According to hybrid DFT (HSE06), rhombohedral Zn3InGaO6 (R3m) has a theoretical smallest direct band-gap energy E_g,dir of 2.80 eV and a theoretical band gap with SOC of 2.79 eV. When Zn3InGaO6 (amorphous) is measured, the optical gap is 2.95 eV (298 K, nominal target composition, film Zn content differs, Tauc plot).
At the hybrid DFT (HSE06) level, Sr2ZnSi2O7 (P-421m) shows a theoretical smallest direct band-gap energy E_g,dir of 6.23 eV.